Crystal & Case & Method & Remark & top of the proposed energy profile, referenced to the adsorbed reactant [eV] \\
\hline
Mo(111): MoO2(acac)* -> MoO2* + acac* & acac: acetylacetonate & RPBE//rev-vdW-DF2 & an earlier saddle may be higher; no saddle, and the path may rise further & 0.45 \\
the reaction CHNC(CH3)NC* → CNC(CH3)NC* + H* on Rh(111) & - & r²SCAN+rVV10//rev-vdW-DF2 & the same calculation in rev-vdW-DF2 missed its lab check; no saddle, as the path falls straight to the products; the slab's lower magnetic state isn't used & 0.79 \\
the reaction Zn(C2H5)F* → Zn(C2H5)* + F* on W(110) & - & optB88-vdW//rev-vdW-DF2 & the same calculation in rev-vdW-DF2 missed its lab check; an adsorbate has partly split; no saddle, as the path falls straight to the products; the top lies below the separated reactants or products & -0.03 \\
*AlH3Cl → *AlH2Cl + *H over Ir(111) & - & rev-vdW-DF2 & this method missed its lab check; a bond is so stretched that an adsorbate may be little more than its pieces; no saddle was found on the path & 0.14 \\
the reaction Hf(CH3NCH2)(N(CH3)2)3* → Hf(N(CH3)2)3* + CH3NCH2* on Hf/N-terminated HfN(100) & - & RPBE//rev-vdW-DF2 & the program warned about an electronic state; no saddle, as the path falls straight to the products & 1.24 \\
the reaction Mo(CO)4* → Mo(CO)3* + CO* on Si-terminated Mo3Si(110) & - & optB88-vdW//rev-vdW-DF2 & the same calculation in rev-vdW-DF2 missed its lab check; no saddle, as the path falls straight to the products & 0.40 \\
surface reaction Ir(CH2CHCH2)2_ads → Ir(CH2CHCH2)_ads + CH2CHCH2_ads at the Al/Ir-terminated (110) surface of IrAl & - & RPBE//rev-vdW-DF2 & a bond is so stretched that an adsorbate may be little more than its pieces; no saddle, and the path may rise further & 0.38 \\
surface reaction MoO2(NH2)Cl(ads) → MoO2(HCl)(NH)(ads) on Mo/N-terminated β-Mo2N(001) & - & optB88-vdW//rev-vdW-DF2 & the same calculation in rev-vdW-DF2 missed its lab check; the program warned about an electronic state; probably too high; no saddle, and the path may rise further; the top lies below the separated reactants or products & 2.68 \\
the reaction Ru(CH3)(Cp)* → Ru(Cp)* + CH3* on Ru(0001) & - & r²SCAN+rVV10//rev-vdW-DF2 & the same calculation in rev-vdW-DF2 missed its lab check; no saddle, as the path falls straight to the products & 0.34 \\
surface reaction SiI2CH2CHCH2_ads → CH2CHCH2_ads + SiI2_ads at the Ni/Si-terminated (111) surface of NiSi & - & rev-vdW-DF2 & this method missed its lab check; no saddle was found on the path & 1.32 \\
the reaction Ta(N(CH3)2)4(NH)* → Ta(N(CH3)2)3(NH)* + N(CH3)2* on N-terminated ε-TaN(10-11) & - & rev-vdW-DF2 & this method missed its lab check; no saddle, as the path falls straight to the products & 0.32 \\
the reaction SiCH2CHCH2* → CH2CHCH2* + Si* on Si-terminated MnP-type RhSi(011) (axes b < a < c) & - & RPBE//rev-vdW-DF2 & no saddle was found on the path & 0.29 \\